Computed values

1. rhombohedral In4Al2N3AsP2 (R3): hybrid DFT (HSE06) density of electronic states g(E) within roughly 0.4 eV on either side of the Fermi level 0.181 states/eV per atom
2. TaNi2Al3 (P4/mmm), neutral Al interstitial, 24-atom cell: hybrid DFT (HSE06) (remark: doubtful: a label or description may not fit the structure that was computed) density of electronic states g(E) within roughly 0.4 eV on either side of the Fermi level 0.222 states/eV per atom
3. monoclinic TiSnPt2Se8 (C2/m), neutral vacant Se site (site 4 of 4), 24 atoms per supercell: v2-sregTM density of electronic states g(E) within roughly 0.4 eV on either side of the Fermi level 0.243 states/eV per atom
4. orthorhombic Ru2InPb3 (Fmmm): hybrid DFT (HSE06) density of electronic states g(E) within roughly 0.4 eV on either side of the Fermi level 0.616 states/eV per atom, maximum phonon frequency at Γ (simulation cell) 189.4 cm⁻¹
5. Zr2PtPdAl2 (P-6m2): MS1 density of electronic states g(E) within roughly 0.4 eV on either side of the Fermi level 0.597 states/eV per atom
6. rock salt thorium monocarbide, C-site O, 1 out of 16: DFT (r2SCAN) density of electronic states g(E) within roughly 0.4 eV on either side of the Fermi level 0.404 states/eV per atom
7. FeCoNi2B2 (Cm): hybrid DFT (HSE06) density of electronic states g(E) within roughly 0.4 eV on either side of the Fermi level 0.232 states/eV per atom, spin polarisation of the electronic states near the Fermi level 0.26 %, largest local magnetic moment (spin contribution) 2.968 μ_B
8. tetragonal Sr2Pt4NiGa3 (P-4m2), neutral interstitial Ni, 30 atoms per supercell: hybrid DFT (HSE06) density of electronic states g(E) within roughly 0.4 eV on either side of the Fermi level 0.365 states/eV per atom